Simulation summary

- monoclinic Ho2Li3Se6Tb (C2/m): DFT (r2SCAN) energy of formation -1.96 eV/atom
- VMoFe2 (P4/mmm): DFT (r2SCAN) colour CIELAB (L*) 77, colour CIELAB (a*) 4, colour CIELAB (b*) 0.00, colour CIELAB (C*) 4
- trigonal Cu2RbSb2Y (P-3m1): r²SCAN+rVV10 volume 26.2 Å³/atom
- tetragonal CsCu4Se3 (P4/mmm): DFT (r2SCAN) plasma frequency 2.10 eV, rms Fermi velocity 2.80 ×10⁵ m/s, resistivity times mean free path 33.4 ×10⁻¹⁶ Ω m², lowest plasma frequency 0.89 eV, highest plasma frequency 2.49 eV, resistivity times mean free path along best axis 24.3 ×10⁻¹⁶ Ω m²
- rhombohedral HfSc (R-3m): DFT (r2SCAN) energy of formation 0.05 eV/atom
- cubic F6GaKTl2 (Fm-3m): r²SCAN shifted to the HSE06 gap onset of direct absorption at 10 per μm 6.04 eV, direct absorption at 589 nm 0.00 per μm, efficiency of an ideal solar cell 0.5 μm thick by direct absorption 0.0 %
- Ni2GeTe (Pmmn): DFT (r2SCAN) plasma frequency 4.98 eV, rms Fermi velocity 5.66 ×10⁵ m/s, resistivity times mean free path 12.3 ×10⁻¹⁶ Ω m², lowest plasma frequency 4.72 eV, highest plasma frequency 5.32 eV, resistivity times mean free path along best axis 10.9 ×10⁻¹⁶ Ω m²
- trigonal BaBi2O6 (P-31m): DFT (r2SCAN) shear modulus 32.0 GPa, Young's modulus 84.2 GPa, Poisson ratio 0.32, density 6.87 g/cm³, hydrostatic bulk modulus 69.8 GPa, universal anisotropy index 1.1
- hexagonal Pd6SbSn2 (P-62m): DFT (r2SCAN) mean Bader charge (Pd) -0.32 e, mean Bader charge (Sn) 0.68 e, mean Bader charge (Sb) 0.53 e
- tetragonal AgAl4Ba2In3 (P-4m2): DFT (r2SCAN) plasma frequency 3.57 eV, rms Fermi velocity 6.04 ×10⁵ m/s, resistivity times mean free path 25.0 ×10⁻¹⁶ Ω m², lowest plasma frequency 2.35 eV, highest plasma frequency 4.05 eV, resistivity times mean free path along best axis 20.1 ×10⁻¹⁶ Ω m²
- Ti5Zn2Ga (I4/mmm): DFT (r2SCAN) (remark: metallic, and in good metals electrons carry most of the heat) bulk over shear modulus 1.77, longitudinal sound speed 5.92 km/s, transverse sound speed 3.36 km/s, mean sound speed 3.74 km/s, Debye temperature 443 K, minimum lattice thermal conductivity 1.1 W/(m K)
- monoclinic Ba2GaIn3 (Cm): DFT (r2SCAN) elastic constant (C44) 29.8 GPa, elastic constant (C55) 17.8 GPa, elastic constant (C66) 30.5 GPa, elastic constant (C15) 5.3 GPa, elastic constant (C25) -2.6 GPa, elastic constant (C35) 3.6 GPa
- orthorhombic BaGaGeIn2 (Imm2): DFT (r2SCAN) permittivity at 633 nm (ε1) -0.01, permittivity at 633 nm (ε2) 25
- orthorhombic CoCsNpS3 (Cmcm): r²SCAN+rVV10 mean Bader charge (Cs) 0.81 e, mean Bader charge (Co) 0.66 e, mean Bader charge (Np) 1.94 e, mean Bader charge (S) -1.14 e
- triclinic B2NiO6V (P-1): r²SCAN+U volume 8.8 Å³/atom
- orthorhombic Bi2Ra2Zn (Ibam): r²SCAN+rVV10 calculated least direct gap 0.72 eV, calculated band gap with spin-orbit coupling 0.06 eV